Computed values

According to HISS, an O vacancy with added H and OH near the interface of SiO2 on the polar faces of 4H-SiC (0.7 Å into the amorphous SiO2 from interface 2, the C face, (000-1), of 4H-SiC against SiO2) (remark: one site in one model; a lower structure may be missing; its depth differs with its charge; not checked against measurements) has a passivation reaction energy (negative if exothermic) exchanging atoms with H2 molecules and O2 molecules (Fermi level at mid-gap of 4H-SiC) of -5.83 eV and a passivation reaction energy (negative if exothermic) from H2O (Fermi level at mid-gap of 4H-SiC) of -3.07 eV. According to HSE06, an O vacancy with added H and OH near the interface of SiO2 on Si(001) (model 3) (0.3 Å from interface 1 on the Si side) (remark: one site in one model; a lower structure may be missing; not checked against measurements) has a passivation reaction energy (negative if exothermic) exchanging atoms with H2 molecules and O2 molecules at a Fermi level at mid-gap of Si of -3.74 eV and a passivation reaction energy (negative if exothermic) from H2O (Fermi level at mid-gap of Si) of -1.13 eV.